DFT results

1. NaCl-type caesium iodide, biaxially strained by -1.5% in the (001) plane: PBE minimum optical phonon frequency ω_min at the Γ point (imaginary modes negative) 50.87 cm-1
2. MoW5 (space group Cmmm): SCAN average DOS within approximately ±0.2 eV of the Fermi level 0.438 states/eV per atom